{"compound": "yttrium scandium indium nitride YSc4InN6", "space_group": "Cm, monoclinic", "method": "DFT (r2SCAN)", "smallest first-neighbour distance of nitrogen [Å]": 2.211, "longest N–neighbour distance in the first coordination sphere [Å]": 2.402}
{"compound": "K5F3Cl2", "space_group": "R-3m, rhombohedral", "system": "at 3 GPa", "method": "DFT (r2SCAN)", "me* [m_e]": 0.51}